Hf4Sn2SiGeO16 (P-4m2) was studied in PBE (remark: doubtful: the cell and its end members may not have kept one structure), where its enthalpy of mixing ΔH_mix from the I-4m2 end members Hf2SnSiO8 and Hf2SnGeO8 equals 1.053 meV/atom.